DFT results

PdIrMn2 (C2/m), under biaxial strain of +2% in the (001) plane, other dimensions fixed by PBEsol -> mean distance to the closest neighbouring atom 2.641 Å, minimum first-shell distance around Ir 2.633 Å, maximum distance from Ir to its first-shell neighbors 2.816 Å
AlIn2PSb2 (C2/m) by PBE -> volume 26.8 Å3/atom
CdSnSeTe (P4/nmm) by LDA -> volume 26.1 Å3/atom
rock-salt MgSe by r²SCAN -> average electron effective mass 0.30 m_0
GeSc2SeTe3 (Imm2), uniaxial [001] strain of +1.5%, laterally clamped by PBEsol -> mean distance to the closest neighbouring atom 2.759 Å, minimum first-shell distance around Ge 2.576 Å, maximum distance from Ge to its first-shell neighbors 3.257 Å
Fe3SO6 (R3) by PBEsol -> volume 11.7 Å3/atom
ordered Sn0.1Si0.9 (Cm) by PET-OMat-S (machine-learned potential) (remark: without LO-TO splitting) -> ω_max(Γ) 494 cm-1
Ga2Ni9Nb (P4/mmm), under biaxial strain of -2% in the (001) plane by PET-OMat-S (machine-learned potential) -> volume 11.5 Å3/atom